{"formula": "Cr3Si-type Nb3Al", "case": "crystal structure from r2SCAN", "xc": "r²SCAN with spin–orbit coupling + Boltzmann transport with a constant mean free path", "remark": "the same calculation in r2SCAN missed its lab check; the lattice has imaginary phonons at 295 K in one or more functionals", "apparent carrier density from the size of the mean Hall coefficient at 295 K [×10²² cm⁻³]": 3.88, "Hall mobility at 295 K per nm of mean free path [cm²/(V s)]": 2.00}
{"formula": "gaseous MoO2F2", "case": "name: difluorodioxomolybdenum", "xc": "r²SCAN-D4//ωB97X-D3(BJ)", "remark": "not checked against measurements", "vertical ionization energy [eV]": 12.19, "adiabatic ionization energy [eV]": 11.86, "vertical electron affinity [eV]": 0.76, "adiabatic electron affinity [eV]": 1.85, "anion vertical detachment energy [eV]": 2.50}
{"formula": "monoclinic (P21/c) HfO2 with Te on 12.5% of the cation sites", "case": "stress-free, one quasi-random Hf28Te4O64 cell", "xc": "r²SCAN+rVV10", "remark": "not checked against measurements", "energy relative to the polar Pca21 phase [meV per formula unit]": -40.4}
{"formula": "bare TiN(100) surface", "case": "MoO2Cl2 adsorbed on a full inhibitor layer of thiophene (bound by thiophene → C4H3S* + ½ H2; 3.9 per nm²), less one molecule per cell,, surface cell area 1.78 nm²", "xc": "r²SCAN+rVV10", "shortest distance from the molecule's Mo to the surface's N [Å]": 2.13, "shortest distance from the molecule's O to the surface's Ti [Å]": 1.76, "height of the precursor's Mo above the undisturbed layer's top heavy atom [Å]": -2.4, "net Bader charge of the adsorbed molecule [e]": -1.26}
{"formula": "vacuum-separated HfO2 (-111) slab containing 5 cation layers and constructed from the monoclinic structure (space group P21/c)", "case": "2 substitutional (NH)_O per 44 Å² of each surface", "xc": "PBEsol on r²SCAN+rVV10 geometries", "remark": "not checked against measurements", "surface energy (mean of both faces, relative to the crystal and free NH3 and H2O at 0 K) [J/m2]": 1.81, "energy relative to the bulk monoclinic (P21/c) phase and free NH3 and H2O at 0 K [meV per cation]": 493.2, "energy change from the bare film (per O replaced by NH, taking up NH3 and giving off H2O, negative if favorable) [eV]": 0.864}
{"formula": "the gas-phase reaction ZrCl4(OMe2) → ZrCl4 + Me2O", "xc": "CCSD(T)//PBE0-D3(BJ)", "remark": "not checked against measurements", "bond dissociation enthalpy at 298 K [kJ/mol]": 75.6}
{"formula": "a free-standing (112) film of 16 cation layers cut from tetragonal (P42/nmc) Hf0.5Zr0.5O2", "case": "indexed on a 3.6 × 3.6 × 5.2 Å cell, Hf and Zr in alternate planes, bare", "xc": "r²SCAN+rVV10", "remark": "not checked against measurements; it may have no barrier to the lower form; only metastable", "mean bond length in cation layer 1 (counted from the surface, mean of both faces) [Å]": 2.077, "mean bond length in cation layer 2 (counted from the surface, mean of both faces) [Å]": 2.100, "mean bond length in cation layer 3 (counted from the surface, mean of both faces) [Å]": 2.143, "mean bond length in cation layer 4 (counted from the surface, mean of both faces) [Å]": 2.133, "mean bond length in cation layer 5 (counted from the surface, mean of both faces) [Å]": 2.151, "mean bond length in cation layer 6 (counted from the surface, mean of both faces) [Å]": 2.144}
{"formula": "4H-SiC", "sg": "P63mc", "case": "O_C defect, ground-state structure at each charge state q", "xc": "DD-r²SCAN", "remark": "not checked against measurements", "transition level above valence band (+2/+1) [eV]": 2.17, "pressure coefficient of the transition level's height above the valence band (+2/+1) [meV/GPa]": 18, "pressure coefficient of the transition level's depth below the conduction band (+2/+1) [meV/GPa]": -15}
{"formula": "EtOH adsorbed on bare monoclinic ZrO2(-111)", "case": "coverage 0.75 per nm², intact", "xc": "r²SCAN+rVV10", "net Bader charge on the adsorbate [e]": 0.00, "vacuum level shift on adsorption [eV]": -0.44}
{"formula": "an adatom of S on free-standing monolayer GaS", "xc": "DFT-HSE06", "remark": "the same atoms are lower as another defect; such sites, shapes and spins missed their lab check", "net spin moment (charge +2) [μB]": 0.0, "net spin moment (charge +1) [μB]": 1, "net spin moment (charge 0) [μB]": 0.0, "net spin moment (charge -1) [μB]": 1, "net spin moment (charge -2) [μB]": 0.0}
{"formula": "beta-Si3N4", "sg": "P63/m", "case": "Fe_Si defect, charge +1, spin 5/2, about Cs symmetry, nucleus: Si with 4 N at 1.72 to 1.76 Å, 3.17 Å from the atom with the most spin", "xc": "DFT-HSE06", "remark": "a state with opposed spins is lower; not HSE06's ground state; the isotropic part lacks core polarization", "principal ²⁹Si hyperfine value (smallest in size) [MHz]": 3.40, "principal ²⁹Si hyperfine value (middle in size) [MHz]": 4.61, "principal ²⁹Si hyperfine value (largest in size) [MHz]": 4.88}
{"formula": "gaseous Cu(dmap)2⁺", "case": "singlet, cation of: bis(1-dimethylamino-2-propoxo)copper", "xc": "ωB97X-D3(BJ)", "Cu-O distance (center to ligand) [Å]": 1.787, "Cu-N distance (center to ligand) [Å]": 1.927, "N-Cu-N angle [degrees]": 178, "smallest N-Cu-O angle [degrees]": 89, "largest N-Cu-O angle [degrees]": 91, "O-Cu-O angle [degrees]": 179}
{"formula": "Al(N(CH3)2)2Cl adsorbed on Al/Ir-terminated IrAl(110)", "xc": "rev-vdW-DF2", "remark": "this method missed its lab check", "adsorption energy (negative if bound) [eV]": -2.98, "formation energy (against Al(s), CH4(g), NH3(g), HCl(g) and H2(g)) [eV]": -0.80}
{"formula": "α-Al2O3", "sg": "R-3c", "case": "O vacancy, defect charge q = 0, n_def = 1 × 10^20 cm^-3, orientation-averaged", "xc": "PBEsol (partly with r²SCAN force constants) + T-matrix and Boltzmann transport", "remark": "the same calculation in r2SCAN missed its lab check; a lower structure may have been missed; this charge state may not be the stable one", "reduction of the lattice thermal conductivity at 300 K [%]": 10, "added thermal resistivity at 300 K [m K/kW]": 3.1}
{"formula": "dissociation of adsorbed AlCl3F into AlCl2F* and Cl* on Al-terminated Al3Ti(110)", "xc": "rev-vdW-DF2", "Al-Cl distance in the transition state (breaking bond) [Å]": 2.73, "magnitude of the transition state's imaginary frequency (rigid slab) [cm-1]": 35, "net Bader charge on the adsorbate in the transition state [e]": -2.06, "zero-point correction to the forward barrier [eV]": 0.00}
{"formula": "bare molybdenum(110)", "case": "reaction SiH2(NEt2)2 → SiH(NEt2)2* + H* (SiH2(NEt2)2 = bis(diethylamino)silane) at a full inhibitor layer of butanethiol (bound by BuSH → C4H9S* + ½ H2; 5.9 per nm²), less one molecule per cell,, surface cell area 1.54 nm²", "xc": "optB88-vdW//r²SCAN+rVV10", "remark": "not checked against measurements; from a constrained structure, not a true saddle", "transition-state energy (relative to the separated reactants) [eV]": 4.35, "activation barrier (from the adsorbed state) [eV]": 5.12}
{"formula": "ionization of neutral AgCl(H2O)3 in water yielding the AgCl(OH)⁻ anion, H⁺ and 2 H2O", "xc": "r²SCAN-D4/SMD//B3LYP-D4 with 12 explicit outer waters", "remark": "the same calculation in ωB97M-V/SMD missed its lab check; the method's mean absolute error on like measurements is 2.6 log units", "pKa at 25 °C": 7.8}
{"formula": "gas-phase reaction AlMeCl2 → AlCl2 + Me", "xc": "ωB97M(2)//PBE0-D3(BJ)", "remark": "not checked against measurements", "bond dissociation enthalpy at 298 K [kJ/mol]": 353.5}
{"formula": "the gas-phase ion-pair formation e⁻ + C2F5CH2OH → CF3CFCH2OH⁺ (rearranged) + F⁻ + e⁻", "case": "parent molecule: 2,2,3,3,3-pentafluoro-1-propanol", "xc": "r²SCAN-D4//ωB97X-D3(BJ)", "remark": "not checked against measurements", "thermochemical threshold energy at 0 K [eV]": 9.96}
{"formula": "gas-phase dissociation Rh(hfac)(CO) → Rh(hfac) + CO", "case": "hfac: hexafluoroacetylacetonato", "xc": "ωB97M-V//ωB97X-D3(BJ)", "remark": "not checked against measurements; far from the other functionals; a ground state's spin is unsure", "bond dissociation energy at 0 K [eV]": 1.88}
{"formula": "NiCl_ad → Ni_ad + Cl_ad on NiAl (110) (Al/Ni termination)", "xc": "r²SCAN+rVV10//rev-vdW-DF2", "remark": "the same calculation in rev-vdW-DF2 missed its lab check", "activation barrier from the adsorbed reactant [eV]": 0.49}
{"formula": "InP", "sg": "F-43m", "case": "intrinsic Frank partial, 1/3⟨111⟩ partial dislocation, line along ⟨110⟩, fault in the (111) plane, core configuration of lowest energy found, periodic dipoles with 18 Å between cores", "xc": "DFT-r2SCAN", "remark": "not checked against measurements", "prelogarithmic elastic factor [eV/Å]": 0.290, "excess volume per unit length (mean of the In and P cores) [Å³/Å]": 2.1}
{"formula": "gas-phase reaction [InCl2(NEt2)]2 → 2 InCl2(NEt2)", "xc": "ωB97M-V//PBE0-D3(BJ)", "remark": "not checked against measurements", "dissociation enthalpy at 298 K [kJ/mol]": 258.7, "Gibbs energy of reaction at 298 K and 1 bar [kJ/mol]": 184, "Gibbs energy of reaction at 500 K and 1 bar [kJ/mol]": 134, "Gibbs energy of reaction at 700 K and 1 bar [kJ/mol]": 86}
{"formula": "the gas-phase dissociative electron attachment e⁻ + HCS → CH + S⁻", "xc": "r²SCAN-D4//ωB97X-D3(BJ)", "remark": "not checked against measurements", "thermochemical threshold energy at 0 K [eV]": 4.17}